Simulation summary

* a free-standing (110) film of 8 cation layers cut from polar orthorhombic (Pca21) HfO2, polar axis c, at -1.5% biaxial strain, bare: r2SCAN+rVV10 (remark: not checked against measurements) σ_xx of the identically strained bulk (x ∥ 4.96 Å in-plane lattice vector, tensile > 0) -7.01 GPa, in-plane stress perpendicular to the 4.96 Å cell edge in the bulk crystal at the same strain (tensile positive) -7.79 GPa, σ_12 magnitude for bulk material strained to match the film (axis 1 along the 4.96 Å cell edge, axis 2 in-plane) 0.02 GPa, longitudinal surface stress along the 4.96 Å edge of the surface cell (negative if compressive) -2.96 N/m, surface stress perpendicular to the 4.96 Å cell edge (tensile positive) 0.90 N/m, magnitude of the surface stress f_xy (x along the 4.96 Å cell edge) 0.01 N/m